DFT results

| formula | system | theory | remark | encounter complex energy relative to the infinitely separated molecule and glass [eV] |
|---|---|---|---|---|
| Hf2Si2O5N2 (amorphous) | reaction Hf-O + H2 → Hf-H + H-O of one molecule with one Hf-O bond, for cleavage of one typical 2.33 Å bond between the attacked Hf center with 5 O and 2 N ligands and a leaving O shared by 1 Si and 2 Hf at 87 and 108 degrees to that bond | r2SCAN+rVV10 | not checked against measurements; a learned potential made the glass; the search is unsure in glasses with a metal | 0.33 |
| phosphosilicate glass (PSG) with P:Si = 1:8 (Si32P4O74 model) | reaction P-O + H2S → P-SH + H-O of one molecule with one P-O bond, for cleavage of one typical 1.56 Å bond between the P under attack (bound to 4 O) and the departing O (bound to 1 P and 1 Si, bond angle 153°) | r2SCAN+rVV10 | not checked against measurements; the glass is a bond-switching model | 0.29 |